PET-OMat-S (machine-learned potential) gives Ti3Te2Se in No. 155 (lattice fixed to that of Zr3Te2Se) a lowest optical phonon frequency at Γ (imaginary shown as negative) of 80.15 cm-1.
r2SCAN predicts that GaAl2As2Sb in I-4m2 (at 6 GPa) has a V/N of 23.1 A^3/atom.
LDA predicts that Be2Cd2STe3 in No. 115 has a direction-averaged hole mass mh (harmonic mean) of 0.231 m0.
LDA gives SrCa2O3 in P-3m1 (at 3 GPa) (remark: without LO-TO splitting) a highest Γ-point phonon frequency of 521 cm-1.
PBEsol predicts that MgCd2ZnO4 in No. 160 has a stiffness matrix element C44 of 15.04 GPa, a ν_VRH of 0.405, a longitudinal sound speed in the polycrystalline material of 5.026 km/s, a transverse elastic wave velocity in the polycrystal of 2.012 km/s and a Debye temperature ΘD from the average sound velocity of 282.4 K.
r2SCAN+SOC predicts that CaZr2Ag2 in No. 139 has a ΔEf of 0.08 eV per atom.
SevenNet-0 (machine-learned potential) predicts that NaYIn2Cl6 in No. 146 has a VRH shear modulus G of 5.96 GPa, a Young's modulus (Voigt–Reuss–Hill average) of 16.03 GPa, a stiffness matrix element C11 of 28.86 GPa, a stiffness matrix element C12 of 18.00 GPa, a stiffness matrix element C13 of 12.93 GPa and a stiffness matrix element C33 of 17.98 GPa.
HSE12s predicts that MgZrZn in No. 129 (remark: without LO-TO splitting) has a highest Γ-point phonon frequency of 232 cm-1.
r2SCAN predicts that CsLiCdO2 in No. 12 has a cell length a of 11.53 Å, a lattice parameter b of 3.682 Å, a unit-cell edge length c of 8.384 Å, a crystal density of 5.414 g/cm³, a mean nearest-neighbour distance of 2.253 Å and a ∠(a, c) of the conventional cell of 101.5 degrees.
HSE06 gives TiPd3Si8 in No. 221 (lattice fixed to that of NiPd3Si8) a calculated band gap Eg of 0.00 eV.
MS-B86bl gives Ca2YCu3 in No. 123 (lattice fixed to that of Ca2YZn3) a DOS within ~0.2 eV of EF of 0.765 states/eV per atom.
DD-PBE0 gives In2B3N5 in No. 119 (under 2 GPa) a calculated band gap Eg of 1.65 eV.
r2SCAN predicts that CaPtWO6 in No. 149 has a crystal density of 7.316 g/cm³, a mean nearest-neighbour distance of 1.986 Å, a cell length a of 5.203 Å, a unit-cell edge length c of 4.987 Å and an average Ca-site bond length (6 nearest neighbors) of 2.380 Å.
LDA gives Hf2MoPt in No. 225 a DOS within ~0.2 eV of EF of 0.346 states/eV per atom and an average Fermi velocity of 4.836 10⁵ m/s.
r2SCAN predicts that BaSr3S4 in No. 123 (remark: without LO-TO splitting) has a highest Γ-point phonon frequency of 256 cm-1.
r2SCAN gives VB2 in R-3m (remark: without LO-TO splitting) a highest Γ-point phonon frequency of 733 cm-1.
LDA (VWN) gives YPtGe in No. 186 a DOS within ~0.2 eV of EF of 0.526 states/eV per atom.
rVV10 predicts that NiSe2 in P-3m1 (+1.2% biaxial strain in the (0001) plane) (remark: without LO-TO splitting) has a highest Γ-point phonon frequency of 240 cm-1.
LDA predicts that LaYO3 in No. 187 has a calculated lowest direct band-gap energy E_dir of 1.831 eV.
r2SCAN gives Mg2BeSTe2 in Imm2 a crystal density of 3.651 g/cm³, a mean nearest-neighbour distance of 2.506 Å, a cell length a of 4.104 Å, a lattice parameter b of 4.203 Å, a unit-cell edge length c of 18.19 Å and an average Be-site bond length (4 nearest neighbors) of 2.395 Å.
r2SCAN gives rhombohedral KIO3 in No. 160 (remark: without LO-TO splitting) a highest Γ-point phonon frequency of 746 cm-1.
PET-OMAD-S (machine-learned potential) gives SrNiF6 in R-3m (at 4 GPa) (remark: without LO-TO splitting) a highest Γ-point phonon frequency of 635 cm-1.
PET-MAD-S 1.6 (machine-learned potential) predicts that CsIF6 in R-3 has a stiffness matrix element C44 of 4.74 GPa, a ν_VRH of 0.240, a longitudinal sound speed in the polycrystalline material of 2.477 km/s, a transverse elastic wave velocity in the polycrystal of 1.448 km/s and a Debye temperature ΘD from the average sound velocity of 179.9 K.
PBEsol gives Co2AlGe in P4/mmm a net spin moment of 0.29 μB per atom.